DFT results

[r²SCAN] orthorhombic sodium pentafluoroantimonate(III) (Na2SbF5) in P212121: frequency of the strongest IR mode = 361 1/cm, IR intensity of the most intense mode = 273 km/mol, total IR intensity = 1746 km/mol, highest polar LO phonon frequency = 533 1/cm
[r2SCAN+rVV10 and r2SCAN] monoclinic niobium tetrabromide (NbBr4) in C2/m: frequency of the strongest IR mode = 284 1/cm, IR intensity of the most intense mode = 221 km/mol, total IR intensity = 668 km/mol, highest polar LO phonon frequency = 323 1/cm
[r²SCAN] tetragonal ZnMg14CaO16 in P4/mmm: frequency of the strongest IR mode = 342 1/cm, IR intensity of the most intense mode = 5502 km/mol, total IR intensity = 19617 km/mol, highest polar LO phonon frequency = 730 1/cm
[r²SCAN] cubic CoTaGe in F-43m: frequency of the strongest IR mode = 284 1/cm, IR intensity of the most intense mode = 1894 km/mol, total IR intensity = 1960 km/mol, highest polar LO phonon frequency = 346 1/cm
[r²SCAN] BaNbSbO6 in P-31c: frequency of the strongest IR mode = 439 1/cm, IR intensity of the most intense mode = 2948 km/mol, total IR intensity = 8135 km/mol, highest polar LO phonon frequency = 701 1/cm
[r2SCAN+rVV10 and r2SCAN] BaSrZnAs2 in Cmc21: frequency of the strongest IR mode = 164 1/cm, IR intensity of the most intense mode = 376 km/mol, total IR intensity = 1266 km/mol, highest polar LO phonon frequency = 209 1/cm
[r2SCAN+U and HSE06] rhombohedral MoCrO3 in R-3: frequency of the strongest IR mode = 498 1/cm, IR intensity of the most intense mode = 1772 km/mol, total IR intensity = 3954 km/mol, highest polar LO phonon frequency = 696 1/cm
[r²SCAN] low-temperature monoclinic BaBiO3 in P21/c: frequency of the strongest IR mode = 420 1/cm, IR intensity of the most intense mode = 856 km/mol, total IR intensity = 5600 km/mol, highest polar LO phonon frequency = 526 1/cm
[r2SCAN and HSE06] tetragonal MnNaSb in P4/nmm: frequency of the strongest IR mode = 178 1/cm, IR intensity of the most intense mode = 168 km/mol, total IR intensity = 386 km/mol, highest polar LO phonon frequency = 214 1/cm
[r2SCAN and HSE06] stranskiite (CuZn2As2O8): frequency of the strongest IR mode = 775 1/cm, IR intensity of the most intense mode = 1181 km/mol, total IR intensity = 6589 km/mol, highest polar LO phonon frequency = 918 1/cm
[r²SCAN] Al3Li4Ge3O12I sodalite: frequency of the strongest IR mode = 822 1/cm, IR intensity of the most intense mode = 5529 km/mol, total IR intensity = 12492 km/mol, highest polar LO phonon frequency = 907 1/cm
[PBEsol+U] monoclinic EuLiAsS3 in P21/c: frequency of the strongest IR mode = 307 1/cm, IR intensity of the most intense mode = 428 km/mol, total IR intensity = 2224 km/mol, highest polar LO phonon frequency = 393 1/cm